Computed values

Q: What does HSE06 on r2SCAN+rVV10 geometries give for vacancy-compensated Mg-doped ZrO2 in the antipolar Pbca structure, 3.12% Mg on cation sites, 1.56% V_O on O sites (coherent with the (111) plane of the polar phase at 0% biaxial strain, in its own most stable orientation, one SQS supercell (Zr31MgO63)) (remark: not checked against measurements)?
A: The top of the occupied states relative to that of the polar orthorhombic Pca2_1 film, anion-aligned is -0.10 eV and the ΔE_CBM vs polar Pca21 film (anion alignment) is -0.04 eV.